Q: What does GGA-PBEsol give for the band of the Hf-Cl stretch of Cl bonded to Hf (the higher in wavenumber of 2 such; one mode per cell) at the reacting site after the step Ta-O-H* + HfCl4 → Ta-O-HfCl3* + HCl (earlier: TaCl5 binds at O-H and loses Cl as HCl, then H2O replaces the grafted group's Cl with OH, releasing HCl (four times)) on hydroxylated (101) face of α-cristobalite SiO2 with 4.9 OH nm⁻² present as single silanols (simulation cell of 1.6 nm²) (remark: the product may have lower forms)?
A: The d_avg of the bonds involved in the stretching mode is 2.310 angstrom.